First-principles data

* h-boron nitride (space group P63/mmc, no. 194), at 3 GPa: r²SCAN+rVV10 a-axis length 2.495 angstrom, cell length c 6.189 angstrom, volumetric mass density 2.471 g/cc, average nearest-neighbor distance 1.440 angstrom [experimental value: BN (hexagonal, P63/mmc) at ambient pressure: density 2.29 g/cm³; BN (hexagonal, graphite-type, P63/mmc) at ambient pressure: a = 2.504, c = 6.6 Å]
* CNTi2 (space group R-3m, no. 166): r²SCAN a-axis length 3.022 angstrom, cell length c 14.86 angstrom, volumetric mass density 5.160 g/cc, average nearest-neighbor distance 2.136 angstrom, shortest C nearest-neighbour distance 2.133 angstrom, distance from C to its farthest first-shell neighbor 2.133 angstrom